Computed values

## tetragonal BaZnGa<sub>3</sub> [#119]
r²SCAN results
field gradient Vzz (Ba): 4.29 ×10²¹ V/m²
field gradient's asymmetry (Ba): 0.00
quadrupole coupling size (Ba): 24.5 MHz
highest NQR line (Ba): 12.2 MHz
field gradient Vzz (Zn): -3.97 ×10²¹ V/m²
field gradient's asymmetry (Zn): 0.00

## rhombohedral Y<sub>3</sub>Ag<sub>3</sub>TiSe<sub>8</sub> [#166]
r²SCAN+rVV10 results
field gradient Vzz (Ag): -1.71 ×10²¹ V/m²
field gradient's asymmetry (Ag): 0.64
field gradient Vzz (Y): 1.95 ×10²¹ V/m²
field gradient's asymmetry (Y): 0.47
field gradient Vzz (Ti): -0.46 ×10²¹ V/m²
field gradient's asymmetry (Ti): 0.00

## tetragonal Nb<sub>4</sub>CoAs [#124]
r²SCAN results
field gradient Vzz (Nb): 4.46 ×10²¹ V/m²
field gradient's asymmetry (Nb): 0.83
quadrupole coupling size (Nb): 34.5 MHz
highest NQR line (Nb): 5.42 MHz
field gradient Vzz (Co): 5.02 ×10²¹ V/m²
field gradient's asymmetry (Co): 0.00

## tetragonal Hf<sub>2</sub>TiIn [#123]
r²SCAN results
field gradient Vzz (Hf): -12.9 ×10²¹ V/m²
field gradient's asymmetry (Hf): 0.45
quadrupole coupling size (Hf): 1053 MHz
highest NQR line (Hf): 221 MHz
field gradient Vzz (Ti): -3.38 ×10²¹ V/m²
field gradient's asymmetry (Ti): 0.16

## monoclinic CaUBr<sub>6</sub> [#15]
r²SCAN+rVV10 results
field gradient Vzz (Ca): 0.43 ×10²¹ V/m²
field gradient's asymmetry (Ca): 0.19
quadrupole coupling size (Ca): 0.419 MHz
highest NQR line (Ca): 0.090 MHz

## monoclinic BaCa<sub>4</sub>Ag<sub>2</sub> [#11]
r²SCAN results
field gradient Vzz (Ba): 3.26 ×10²¹ V/m²
field gradient's asymmetry (Ba): 0.60
quadrupole coupling size (Ba): 18.6 MHz
highest NQR line (Ba): 9.85 MHz

## monoclinic KIn<sub>5</sub>Br<sub>6</sub> [#12]
r²SCAN+rVV10 results
field gradient Vzz (K): 0.24 ×10²¹ V/m²
field gradient's asymmetry (K): 0.08
quadrupole coupling size (K): 0.353 MHz
highest NQR line (K): 0.177 MHz

## Cs2RbVOF5 [I4mm]
r²SCAN+U results
field gradient Vzz (Cs): -0.97 ×10²¹ V/m²
field gradient's asymmetry (Cs): 0.57
quadrupole coupling size (Cs): 0.081 MHz
highest NQR line (Cs): 0.017 MHz
field gradient Vzz (Rb): -0.54 ×10²¹ V/m²
field gradient's asymmetry (Rb): 0.00

## monoclinic SrCa<sub>3</sub>IrO<sub>6</sub> [#5]
r²SCAN results
field gradient Vzz (Sr): -5.41 ×10²¹ V/m²
field gradient's asymmetry (Sr): 0.64
quadrupole coupling size (Sr): 39.9 MHz
highest NQR line (Sr): 6.43 MHz

## MoP2O7 [C2]
r²SCAN+U results
field gradient Vzz (Mo): -15.6 ×10²¹ V/m²
field gradient's asymmetry (Mo): 0.21
quadrupole coupling size (Mo): 8.32 MHz
highest NQR line (Mo): 2.47 MHz
field gradient Vzz (P): 4.56 ×10²¹ V/m²
field gradient's asymmetry (P): 0.46

## trigonal K<sub>3</sub>Na<sub>2</sub>ZnF<sub>9</sub> [#164]
r²SCAN results
field gradient Vzz (Na): -0.39 ×10²¹ V/m²
field gradient's asymmetry (Na): 0.00
quadrupole coupling size (Na): 0.990 MHz
highest NQR line (Na): 0.495 MHz
field gradient Vzz (Zn): 0.03 ×10²¹ V/m²

## Ni4PdPt5 [Pmmm]
r²SCAN results
field gradient Vzz (Pd): -0.83 ×10²¹ V/m²
field gradient's asymmetry (Pd): 0.57
quadrupole coupling size (Pd): 13.2 MHz
highest NQR line (Pd): 3.75 MHz

## LiTl2AgSe4 [I-4]
r²SCAN+rVV10 results
field gradient Vzz (Se): -24.6 ×10²¹ V/m²
field gradient's asymmetry (Se): 0.60

## ScZr3N [Pm-3m]
r²SCAN results
field gradient Vzz (Sc): 0.00 ×10²¹ V/m²
field gradient Vzz (Zr): -15.1 ×10²¹ V/m²
field gradient's asymmetry (Zr): 0.00
quadrupole coupling size (Zr): 64.2 MHz
highest NQR line (Zr): 19.3 MHz
field gradient Vzz (N): 0.00 ×10²¹ V/m²

## KNH2SO3 [Pbcm]
r²SCAN results
field gradient Vzz (K): -0.60 ×10²¹ V/m²
field gradient's asymmetry (K): 0.05
quadrupole coupling size (K): 0.879 MHz
highest NQR line (K): 0.440 MHz
field gradient Vzz (N): -8.58 ×10²¹ V/m²
field gradient's asymmetry (N): 0.36

## AgAlP2Se6 [C2]
r²SCAN+rVV10 results
field gradient Vzz (Ag): -1.77 ×10²¹ V/m²
field gradient's asymmetry (Ag): 0.31
field gradient Vzz (Al): -0.56 ×10²¹ V/m²
field gradient's asymmetry (Al): 0.20
quadrupole coupling size (Al): 1.98 MHz
highest NQR line (Al): 0.589 MHz